First-principles data

According to r²SCAN+rVV10, moly disulfide [P6_3/mmc, No. 194] (2H, relaxed (pure) shear in the (0001)[2-1-10] system) has a gap between the layers (at 7.9% shear strain) of 3.168 Å, a gap between the layers (at 8.8% shear strain) of 3.179 Å and a gap between the layers (at 10.5% shear strain) of 3.197 Å.